Simulation summary

When LaH2Br (#166) is calculated with LDA (VWN), the hole mass (harmonic mean over directions) is 0.543 m_e.

We ran r2SCAN on SrRhGa (#129) (ε_biax = +0.75% in the (001) plane) and found that its lattice constant a is 4.431 Å, its lattice constant c is 7.357 Å, its density is 5.983 g/cm³, its mean distance to the nearest neighbour is 2.731 Å, its shortest distance from Ga to its first shell of neighbours is 2.519 Å and its longest distance from Ga to its first shell of neighbours is 2.519 Å.

When GePb2Te3 (#164) (pressure: 4 GPa) is calculated with CAM-B3LYP, the theoretical smallest direct gap is 3.126 eV.

We ran LDA on chalcopyrite CuBSe2 and found that its theoretical smallest direct gap is 1.341 eV.